First-principles data

formula & system & theory & remark & bare-substrate work function [eV] \\
\hline
bare Ta(110) substrate & ordered monolayer of the phosphonic acid C10H6F17O3P (R-PO(OH)2 → RPO3* + H2, R = 1H,1H,2H,2H-perfluorodecyl), molecules packed at 3.26 per nm², 1 to a cell & optB88-vdW on rev-vdW-DF2 geometries & not checked against measurements; noisy by about 0.05 eV & 4.97 \\
clean Ta-terminated θ-TaN(0001) & ordered monolayer of the thiol C8H18S (R-SH → RS* + ½ H2, R = octyl), molecules packed at 4.48 per nm², 1 to a cell & r²SCAN+rVV10 on rev-vdW-DF2 geometries & not checked against measurements & 5.25 \\
bare Cu(110) substrate & ordered monolayer of the thiol C10H5F17S (R-SH → RS* + ½ H2, R = 1H,1H,2H,2H-perfluorodecyl), molecules packed at 3.19 per nm², 2 to a cell & r²SCAN+rVV10 on rev-vdW-DF2 geometries & not checked against measurements & 4.56 \\
bare Pt(111) substrate & ordered monolayer of the phosphonic acid C7H9O3P (R-PO(OH)2 → RPO3H* + ½ H2, R = benzyl), molecules packed at 4.28 per nm², 2 to a cell & optB88-vdW on rev-vdW-DF2 geometries & not checked against measurements; noisy by about 0.05 eV & 5.99 \\
bare RuAl(110) surface & ordered monolayer of the amine C8H19N (R-NH2 → RNH2*, R = octyl), molecules packed at 5.32 per nm², 2 to a cell & optB88-vdW on rev-vdW-DF2 geometries & not checked against measurements; r2SCAN+rVV10's magnetism here may be an artefact; noisy by about 0.05 eV & 4.91 \\
bare Al(111) substrate & ordered monolayer of the phosphonic acid C8H19O3P (R-PO(OH)2 → RPO3* + H2, R = octyl), molecules packed at 4.15 per nm², 2 to a cell & BEEF-vdW on rev-vdW-DF2 geometries & not checked against measurements & 4.27 \\
bare Ir(111) substrate & ordered monolayer of the phosphonic acid C10H6F17O3P (R-PO(OH)2 → RPO3H* + ½ H2, R = 1H,1H,2H,2H-perfluorodecyl), molecules packed at 2.62 per nm², 1 to a cell & optB88-vdW on rev-vdW-DF2 geometries & not checked against measurements; noisy by about 0.05 eV & 5.78 \\
unpassivated tetragonal W2N(001) slab with the β-Mo2N structure & ordered monolayer of the thiol C8H18S (R-SH → RS* + ½ H2, R = octyl), molecules packed at 3.64 per nm², 2 to a cell & r²SCAN+rVV10 on rev-vdW-DF2 geometries & not checked against measurements & 3.92 \\
bare Ti(0001) substrate & ordered monolayer of the amine C8H19N (R-NH2 → RNH2*, R = octyl), molecules packed at 5.39 per nm², 2 to a cell & rev-vdW-DF2 & not checked against measurements; r2SCAN+rVV10's magnetism here may be an artefact & 4.59 \\
bare Ru(0001) substrate & ordered monolayer of the phosphonic acid C6H6F9O3P (R-PO(OH)2 → RPO3H* + ½ H2, R = 1H,1H,2H,2H-perfluorohexyl), molecules packed at 3.17 per nm², 2 to a cell & optB88-vdW on rev-vdW-DF2 geometries & not checked against measurements; noisy by about 0.05 eV & 5.32 \\
bare WC(0001), ending in W & ordered monolayer of the phosphonic acid C18H39O3P (R-PO(OH)2 → RPO3H* + ½ H2, R = octadecyl), molecules packed at 4.55 per nm², 1 to a cell & optB88-vdW on rev-vdW-DF2 geometries & not checked against measurements; noisy by about 0.05 eV & 5.07 \\